First-principles data

CdRbKSiS4 in #23 by mBJ (remark: doubtful) → hole mass (harmonic mean over directions) 2.386 m_e
Nb-Cu-Al compound Nb2Cu3Al in #194, neutral V_Cu center, 36-atom host supercell by DFT (PBEsol) → density of states within about 0.4 eV of the Fermi level 1.136 states/eV per atom, spin polarisation near the Fermi level -6.24 %, net spin moment of the cell 2.961 μB, largest spin moment on one atom 0.186 μB
Ti-Ru-Co-Al compound TiRuCoAl in #216, (110) slab, 4.2-Å-thick slab by DFT-LDA (remark: doubtful: it includes the strain energy of another functional's geometry) → surface energy 2.65 J/m²
scandium nickel boride Sc3Ni7B2 in #12, neutral V_Ni center (12-fold site), vs. pure elements, 36 atoms/cell by DFT (PBEsol) → formation energy 2.49 eV
La3Cu4P4 in Immm, neutral La vacancy (14-fold site), 33-atom cell by HISS → density of states within about 0.4 eV of the Fermi level 0.207 states/eV per atom
Rh-Cu-Al compound Rh6CuAl5 in #12, neutral Rh_Al center (site 1 of 3), 36-atom host supercell by DFT (PBEsol) → density of states within about 0.4 eV of the Fermi level 0.411 states/eV per atom
NiCu2Al in I-4m2, (100) surface, 5.4 Å film by MS-PBEl → calculated band gap 0.00 eV
yttrium indium gallium nitride YInGaN3 in #4 by DFT (PBEsol) → mean electron effective mass 0.33 electron masses
PtZrSe2Te2 in #8, 2D sheet, 1 ML by r2SCAN meta-GGA → calculated band gap 0.37 eV
palladium gold tin antimonide PdAuSn6Sb2 in #5, (100) slab, 11.6-Å-thick slab by r²SCAN+SOC (remark: doubtful: it includes the strain energy of another functional's geometry) → surface energy 0.33 J/m²
Ir-Co compound Ir3Co4 in #139, (101) slab, 7.9-Å-thick slab by DFT (PBEsol) → work function 4.78 eV
AlCu2Mn Heusler alloy in #225, Si_Al center, 12.5% Si-doped by r2SCAN meta-GGA → lattice constant a 5.896 Å, mean distance from the doped site to its 8 nearest neighbours 2.505 Å, change in volume per atom -0.481 %
Al7P2As3Sb2 in R3m, neutral Al vacancy (site 4 of 7), 56-atom cell, from the pure elements by r2SCAN meta-GGA → formation energy 4.13 eV
strontium scandium phosphide SrScP, (100)-oriented film, with a thickness of about 10 Å, orientation given in the ordered crystal's own axes by EV93 → work function 2.93 eV
Al3Ga4P4As3 in #44 by DFT-LDA → calculated widest gap near the Fermi level 1.125 eV, calculated gap between filled and empty levels 1.125 eV
Nb-V-Mo-Mn compound NbV5MoMn in #38 by BEEF-vdW → density of states within about 0.4 eV of the Fermi level 1.124 states/eV per atom
Co-Cu compound Co3Cu4 in #160, Au_Cu center (site 3 of 4), 25% Au-doped by DFT (PBEsol) → density of states within about 0.4 eV of the Fermi level 0.775 states/eV per atom, spin polarisation near the Fermi level -56.68 %, net spin moment of the cell 4.814 μB, largest spin moment on one atom 1.680 μB
Y-Ga compound YGa3 in #166, (0001) slab, 9.2-Å-thick slab by r2SCAN meta-GGA → calculated band gap 0.00 eV
Ca-In-Ga compound Ca3InGa in #63, (001) slab, 10.5-Å-thick slab by HLE17 → density of states within about 0.2 eV of the Fermi level 0.724 states/eV per atom
W2GeSi3 in #11 by HSE06 hybrid DFT → density of states within about 0.4 eV of the Fermi level 0.082 states/eV per atom
(11-20)-oriented In4P3As surface in #156, 6.3-Å-thick slab by HISS → ionization potential 6.04 eV
Nb4AlC2P in P-6m2, (11-20) surface, 6.4 Å film by BEEF-vdW (remark: doubtful: it includes the strain energy of another functional's geometry) → surface energy 2.55 J/m²
Pt-Zn compound Pt3Zn2 in #123 by HSE06 hybrid DFT (remark: doubtful: it includes the strain energy of another functional's geometry) → formation energy -0.58 eV per atom
indium telluride In3Te in #166, (11-20) slab, 6.2-Å-thick slab by TM (remark: doubtful) → density of states within about 0.2 eV of the Fermi level 0.271 states/eV per atom